Calculated properties

formula	space group	case	functional	remark	E_f [eV]
Ti4WAl2C3 (titanium tungsten aluminum carbide)	R3m, No. 160	neutral W_Al (next to 6 Al and 6 Ti), 40-atom cell, from the pure elements	r2SCAN	-	2.36
HfTi2VO8 (hafnium titanium vanadium oxide)	Cm, No. 8	neutral Va_Ti (6-fold site), 36-atom cell, from the pure elements	PBEsol	-	9.13
W3Mo2GeSi9	Fmm2	neutral Ge-on-W antisite (next to 3 Ge and 7 Si), 45-atom cell, from the pure elements	BEEF-vdW	doubtful: it includes the strain energy of another functional's geometry	5.04
Zr-Pd-Au compound ZrPd6Au2	C2/m, No. 12	neutral Vac_Zr, 36-atom cell, from the pure elements	PET-MAD-S 1.6 (machine-learned potential)	-	4.30
Sc-Cr-Pd compound ScCr2Pd9	P4/mmm, No. 123	neutral Cr_Pd (site 3 of 4), 48-atom cell, from the pure elements	PBEsol	not the ground state	0.83
Rh-Pt-Zn compound RhPt2Zn	Cmmm, No. 65	neutral Zn_Pt, 32-atom cell, from the pure elements	r2SCAN+SOC	doubtful: it includes the strain energy of another functional's geometry	-0.14
Hf-Ru-Ir compound Hf3Ru2Ir	P4/mmm, No. 123	neutral Vac_Hf (next to 8 Ru), 24-atom cell, from the pure elements	PBEsol	-	3.42
MgCdZn2O4	I-4	neutral Mg vacancy, 32-atom cell, from the pure elements	HSE06	-	8.63
TiRu3O8 (titanium ruthenium oxide)	P2/m, No. 10	neutral Vac_O (site 4 of 4), 48-atom cell, from the pure elements	SevenNet-0 (machine-learned potential)	-	3.56
Ti2Ni9Zn	P4/mmm	neutral Ni-on-Zn antisite, 48-atom cell, from the pure elements	PET-OMat-S (machine-learned potential)	-	0.90
Hf2Zr3Sb3	P63/mcm	neutral H interstitial, 32-atom cell, from the pure elements	OFR2	doubtful: it includes the strain energy of another functional's geometry	-0.96
Al3B2InP6	P1, No. 1	neutral Vac_B (site 2 of 2), 24-atom cell, from the pure elements	vdW-DF2	-	0.81
Cu2GeSnY2	P3m1, No. 156	neutral Vac_Y (site 1 of 2), 24-atom cell, from the pure elements	HSE06	doubtful: it includes the strain energy of another functional's geometry	3.82
Mg-Mn-Pt compound Mg5MnPt6	Immm, No. 71	neutral Vac_Pt (next to 6 Mg, 2 Mn and 4 Pt), 24-atom cell, from the pure elements	r2SCAN+rVV10	doubtful: it includes the strain energy of another functional's geometry	2.23
CoHfF6 (cobalt hafnium fluoride)	Fm-3m, No. 225	neutral Co_i, 32-atom cell, from the pure elements	PBEsol	-	4.77
Co3Ag2Cu3	Cm	neutral Co-on-Ag antisite (site 2 of 2), 24-atom cell, from the pure elements	HSE06	doubtful: it includes the strain energy of another functional's geometry	-1.05
S7SeSn3Ta	P3m1, No. 156	neutral Se_Sn (site 3 of 3), 36-atom cell, from the pure elements	PET-OMAD-S (machine-learned potential)	doubtful: it includes the strain energy of another functional's geometry	1.93
Al4PAsSb2	I-4	neutral As vacancy, 40-atom cell, from the pure elements	MACE-MPA-0 (machine-learned potential)	-	3.08
Ge5SY8	I-4, No. 82	neutral Vac_Y (3-fold site), 28-atom cell, from the pure elements	PBEsol	-	2.16
TiTaC	R3m	neutral Ti-on-Ta antisite (site 1 of 2), 24-atom cell, from the pure elements	HSE06	doubtful: it includes the strain energy of another functional's geometry	-0.27
Ta2Mo3S10 (tantalum molybdenum sulfide)	-	neutral S_Mo (site 3 of 3) in a sheet, 30-atom cell, from the pure elements	MACE-MPA-0 (machine-learned potential)	-	4.66
CHfNbSn	P-3m1, No. 164	neutral Vac_C (next to 6 Hf), 32-atom cell, from the pure elements	mBEEF	doubtful: it includes the strain energy of another functional's geometry	3.39
Ta2CrB6 (tantalum chromium boride)	P6/mmm, No. 191	neutral Vac_Cr, 36-atom cell, from the pure elements	SevenNet-0 (machine-learned potential)	-	1.17
BaPt2As2 (barium platinum arsenide)	I4/mmm, No. 139	neutral Vac_Pt, 25-atom cell, from the pure elements	PET-MAD-S 1.6 (machine-learned potential)	-	1.29
Pt-Au compound Pt3Au2	P-3m1, No. 164	neutral Vac_Au, 35-atom cell, Au-rich	PBEsol	-	0.69
C2Ge2Si3Sn	P3m1, No. 156	neutral Vac_Si (site 6 of 6), 48-atom cell, from the pure elements	LDA	doubtful: it includes the strain energy of another functional's geometry	1.71
HfMo2N3 (hafnium molybdenum nitride)	P6_322, No. 182	neutral O_i, 36-atom cell, from the pure elements	HSE06	doubtful: it includes the strain energy of another functional's geometry	2.11
Sr-Au-Bi compound Sr2AuBi	P4/mmm, No. 123	neutral Au_i, 32-atom cell, from the pure elements	PBEsol	-	-0.17
Hf3Ta4C7 (hafnium tantalum carbide)	P1, No. 1	neutral Vac_C (site 5 of 7), 42-atom cell, from the pure elements	vdW-DF3-opt2	doubtful: it includes the strain energy of another functional's geometry	1.37
BaAuSb	P63/mmc	neutral Sb vacancy, 24-atom cell, from the pure elements	LAK	doubtful: it includes the strain energy of another functional's geometry	2.16
ZrTaC2 (zirconium tantalum carbide)	R-3m, No. 166	neutral Vac_C (next to 6 Ta), 32-atom cell, from the pure elements	r2SCAN+SOC	-	0.85
Ba-Mg-Zn compound BaMg6Zn4	P-6m2, No. 187	neutral Mg_Zn (8-fold site), 33-atom cell, from the pure elements	HSE06	doubtful: it includes the strain energy of another functional's geometry	0.52